Simulation summary

diffusion of the Si self-interstitial along the (112)[1-10] symmetric tilt grain boundary in C11b WSi2 | RPBE (remark: not checked against measurements) | segregation energy relative to the same defect in bulk WSi<sub>2</sub> (negative = favourable): -4.18 eV